monoclinic ordered W0.5Mo0.5S1.75Se0.25 (space group No. 8), biaxial ε_∥ = +1.2%, (100) plane; PET-OMat-S+D3(BJ) (machine-learned potential); strain energy: 4.124 meV per atom; half-trace of the in-plane stress tensor (compression negative): 3.007 GPa
HfZrRe2Si2 (space group Amm2), -1.5% uniaxial strain along [100]; PET-OMAD-S (machine-learned potential); strain energy: 2.793 meV per atom; uniaxial stress (tension positive): -3.821 GPa
rock-salt InN, biaxial ε_∥ = -0.75%, (001) plane; MS2; strain energy: 2.194 meV per atom; half-trace of the in-plane stress tensor (compression negative): -3.200 GPa
trigonal ordered Cd0.25Hg0.25Zn0.5S (space group No. 156), biaxial ε_∥ = +2%, (10-10) plane; LDA; strain energy: 5.975 meV per atom; half-trace of the in-plane stress tensor (compression negative): 2.232 GPa
beta-GaN, +1.5% strain along [111], no Poisson relaxation; MACE-MPA-0 (machine-learned potential); strain energy: 2.893 meV per atom; uniaxial stress (tension positive): 5.267 GPa
CdZn3STe3 (space group Pm), +2% biaxial strain in the (001) plane; Stillinger-Weber (force field); strain energy: 6.065 meV per atom; half-trace of the in-plane stress tensor (compression negative): 1.731 GPa
hexagonal rubidium copper selenide Rb5CuSe3 (space group No. 189), biaxial ε_∥ = +1%, (11-20) plane; PET-OMat-S (machine-learned potential); strain energy: 0.334 meV per atom; half-trace of the in-plane stress tensor (compression negative): 0.144 GPa
cubic indium fluoride InF3 (space group No. 221), biaxial ε_∥ = -1%, (110) plane; MACE-MPA-0+D3(BJ) (machine-learned potential); strain energy: 1.324 meV per atom; half-trace of the in-plane stress tensor (compression negative): -1.169 GPa